Ag2SnTe3(1 0 0) surface [#36], terminated by AgTe over SnTe, from the bulk band edges by hybrid DFT (HSE06) -> electron affinity 4.51 eV
GaN5Sr6(10-11) surface [#193], terminated by Sr over N, Sr and SrN, from the bulk band edges by DFT (r2SCAN) -> electron affinity 1.91 eV